Simulation summary

Crystal, Space group, System, Theory, WF [eV]
Ni3PtSi4, "P21/m, No. 11", "(210) surface plane, spin-unpolarized", r²SCAN, 5.19
YPd4As2, P42/mnm, (111) surface, r²SCAN, 4.19
Nd5CuBi3, "P63/mcm, No. 193", (11-20) surface plane, r²SCAN+rVV10, 3.59
ThNbC2, "R-3m, No. 166", (10-14) surface plane, r²SCAN+rVV10, 2.78
NbNi5Cu2, I4/mmm, "(114) surface, no spin", r²SCAN, 4.91
Ti3ON, Imm2, (010) surface, r²SCAN, 3.16
ScZnAl2, "P4/mmm, No. 123", (221) surface plane, r²SCAN, 3.93
Hf2ZnN, "Cmcm, No. 63", (001) surface plane, r²SCAN+rVV10, 3.61
ZrTaOs, Imma, (110) surface, r²SCAN, 3.91
B20 FeGe, -, (201) surface plane, r²SCAN, 4.47
Er3Cu4Ge4, "Immm, No. 71", (121) surface plane, r²SCAN, 4.06
ScBC, P63/mmc, (0001) surface, r²SCAN, 3.81